formula  system  theory  remark  surface energy [J/m2]
orthorhombic SrNbO3(100) slab  thickness t = 11.3 Å  HSE  doubtful: it includes the strain energy of another functional's geometry  1.31